- ZnCd3SSe3 (Pm, No. 6), (001) in-plane biaxial strain of +1.6%: DFT-PBE maximum first-shell bond length around zinc 2.568 Å, strain component in the direction normal to (001) -1.561 %
- Zn7S6Se (Imm2), -1% biaxial strain in the (001) plane: DFT-r2SCAN maximum first-shell bond length around zinc 2.431 Å, strain component in the direction normal to (001) 1.143 %
- Zn2Mg2S2SeTe (P1, No. 1), (001) in-plane biaxial strain of -3%: DFT-PBE maximum first-shell bond length around zinc 2.613 Å, strain component in the direction normal to (001) 3.075 %
- ZnCdMg6O8 (C2/m, No. 12), [100] axis strained uniaxially by +0.75%: DFT-PBE maximum first-shell bond length around zinc 2.281 Å, average transverse strain -0.155 %
- Pb6CdZnSe8 (P2/m), -1.5% biaxial strain in the (001) plane: DFT-PBE maximum first-shell bond length around zinc 2.562 Å, strain component in the direction normal to (001) 1.204 %
- Zn3HgS4 (Pm, No. 6), at a pressure of 1.5 GPa: DFT-PBEsol maximum first-shell bond length around zinc 2.341 Å, relative volume change -1.961 %
- Hg2ZnTe3 (Imm2): DFT (LDA) maximum first-shell bond length around zinc 2.627 Å
- Sn4ZnMgO10 (Amm2, No. 38), (001) in-plane biaxial strain of -2%: DFT-r2SCAN maximum first-shell bond length around zinc 2.290 Å, strain component in the direction normal to (001) 1.565 %
- Zn2CdO3 (Imm2, No. 44), (100) in-plane biaxial strain of +1.5%: DFT-PBE maximum first-shell bond length around zinc 2.025 Å, strain component in the direction normal to (100) -1.442 %
- Zn6MgO7 (C2/m, No. 12), [010] axis strained uniaxially by +2.4%: DFT-PBEsol maximum first-shell bond length around zinc 2.167 Å, average transverse strain -0.712 %
- Zn3Rb2GeAs4 (C222, No. 21), (001) in-plane biaxial strain of -1%: DFT-PBEsol maximum first-shell bond length around zinc 2.898 Å, strain component in the direction normal to (001) 0.837 %
- orthorhombic zinc silicon nitride, at a pressure of 5 GPa: DFT-r2SCAN maximum first-shell bond length around zinc 2.034 Å, relative volume change -2.192 %
- Al6Zn3Nb4Si3 (Pmm2, No. 25), (010) in-plane biaxial strain of +1%: DFT-PBEsol maximum first-shell bond length around zinc 2.919 Å, strain component in the direction normal to (010) -0.740 %
- Zn3FeC4 (Immm, No. 71), at a pressure of 12 GPa: DFT-PBEsol maximum first-shell bond length around zinc 2.792 Å, relative volume change -6.247 %
- ZnHgPI (Pmm2, No. 25), (001) in-plane biaxial strain of +2%: DFT-PBEsol maximum first-shell bond length around zinc 2.338 Å, strain component in the direction normal to (001) -2.199 %
- ZnMg5O6 (Cmmm, No. 65), at a pressure of 7.5 GPa: DFT-PBEsol maximum first-shell bond length around zinc 2.114 Å, relative volume change -4.071 %
- Zn3Cd3MgO7 (Cm, No. 8), [001] axis strained uniaxially by +0.8%: DFT-PBE maximum first-shell bond length around zinc 2.028 Å, average transverse strain -0.252 %
- Cd2ZnTe3 (Imm2), -1% biaxial strain in the (010) plane: DFT-PBEsol maximum first-shell bond length around zinc 2.644 Å, strain component in the direction normal to (010) 0.887 %
- ZnMg2CdO4 (Amm2, No. 38): DFT-PBEsol maximum first-shell bond length around zinc 2.030 Å
- Zn3Sn2CdO6 (Pmm2, No. 25): PBE+D3(BJ) maximum first-shell bond length around zinc 2.126 Å
- Sn2ZnNa6 (C2/m, No. 12), (010) in-plane biaxial strain of -1.6%: DFT-r2SCAN maximum first-shell bond length around zinc 2.550 Å, strain component in the direction normal to (010) 0.540 %
- ZnMg3O4 (Cmmm, No. 65), [010] axis strained uniaxially by -0.8%: DFT-PBE maximum first-shell bond length around zinc 2.170 Å, average transverse strain 0.251 %
- Zn3CdO4 (Amm2, No. 38), (001) in-plane biaxial strain of +0.5%: DFT-PBE maximum first-shell bond length around zinc 2.064 Å, strain component in the direction normal to (001) -0.768 %
- Zn3SO2 (Cmc21, No. 36), (001) in-plane biaxial strain of +1%: DFT-PBE maximum first-shell bond length around zinc 2.034 Å, strain component in the direction normal to (001) -0.824 %